Within PET-OMat-S (machine-learned potential), Ni9PdFeMn in Amm2 is found to have a volume of 11.4 Å³/atom.

Within AM05, a 2D form of gallium monoselenide is found to have an electron affinity of 3.73 eV.

Within rVV10, ReWSe2Te2 in P3m1 is found to have a formation energy of -0.01 eV/atom.

Within rev-vdW-DF2, MoWTe4 in P-6m2 (+1.5% (0001) biaxial strain) is found to have a strain normal to the (0001) plane of -0.769 %.